First-principles data

Q: What does DFT (LDA) give for a Bi-on-Sn substitution in WSnSe4 in P-6m2, no. 187 (1 out of 4)?
A: The D(E) averaged from about 0.4 eV below to about 0.4 eV above EF is 0.344 states/eV per atom.

Task: estimate the PBE+D3(BJ) result for Ge substituting for Ga (site 1 of 2) in In2Ga2Se3Te in P3m1 (under -3% of biaxial strain in the (0001) plane (on the ordered crystal's own axes), 12.5% Ge) (remark: doubtful: the moment doesn't fit the electron count, so bands are partly filled on this k-mesh).
Answer: computed HOMO-LUMO gap 0.000 eV